Computed values

Q: What does MEAM (force field) give for MnFe2 (Cmmm)?
A: The volume is 12 Å³ per atom.

Task: estimate the GGA-PBEsol result for copper(II) hexafluorotitanate (P-1).
Answer: density 3.554 g/cm³, mean distance to the nearest neighbour 1.873 Å, lattice constant a 5.091 Å, lattice constant b 5.232 Å, lattice constant c 5.298 Å and mean distance from the Ti site to its 6 nearest neighbours 1.874 Å

Task: estimate the PET-OMAD-S (machine-learned potential) result for ZrTaGe2 (Pmmm).
Answer: shear modulus (Hill average) 55.59 GPa, Young's modulus (Hill average) 147.5 GPa, Poisson's ratio (Hill average) 0.327, longitudinal speed of sound in a polycrystal 4.675 km/s, transverse speed of sound in a polycrystal 2.371 km/s and elastic Debye temperature 304.6 K

Q: What does GGA-PBE give for Li2TaNbO6 (R-3) (under +2.25% shear between [11-20] and [1-100])?
A: The mean distance to the nearest neighbour is 1.994 Å, the shortest distance from Ta to its first shell of neighbours is 1.995 Å and the longest distance from Ta to its first shell of neighbours is 2.007 Å.

Task: estimate the BLYP+U result for infinite-layer CaCoO2 (P4/mmm) (-0.8% [100] uniaxial strain) (remark: doubtful: it includes the strain energy of another functional's geometry).
Answer: energy relative to the unstrained cell 2.969 meV/atom

Task: estimate the r²SCAN result for YbGeP2 (P3m1) (at p = 2 GPa) (remark: doubtful).
Answer: density of states within about 0.2 eV of the Fermi level 0.322 states/eV per atom

Task: estimate the GGA-PBE result for ZrWN2 (P-6m2).
Answer: density of states within about 0.2 eV of the Fermi level 0.215 states/eV per atom and mean Fermi velocity 2.774 10⁵ m/s

Task: estimate the rev-vdW-DF2 result for indium(I) bromide (Cmcm) (+1% [100] uniaxial strain).
Answer: energy relative to the unstrained cell 0.113 meV/atom and uniaxial stress, positive in tension 0.135 GPa

Task: estimate the GGA-PBEsol result for Zr2Ti3N5 (I4/mmm) (+0.75% (001) biaxial strain).
Answer: volume 11 Å³ per atom

Task: estimate the WC result for cubic PTO (Pm-3m).
Answer: calculated band gap 1.6 eV

Q: What does PBE+D3(BJ) give for 3R-tungsten disulfide (-0.75% (0001) biaxial strain)?
A: The static permittivity is 12.

Task: estimate the GLLB-SC result for zinc-blende AlAs (F-43m).
Answer: calculated band gap 2.5 eV
In experiments on it, the band gap is 2.15 eV (300 K).

Task: estimate the GGA-PBEsol result for K2TaNbO6 (R3m).
Answer: volume 13 Å³ per atom

Task: estimate the GGA-PBE result for a sheet of Bi2Te2S (+4% biaxial strain in its plane).
Answer: electron affinity 5.1 eV

Q: What does r2SCAN+rVV10 give for TaSnS4 (P-6m2)?
A: The volume is 21 Å³ per atom.

Task: estimate the HSE06@PBE result for BaSr2Cl6 (P-6) (-1.5% biaxial strain in the (0001) plane).
Answer: calculated smallest direct gap 6.034 eV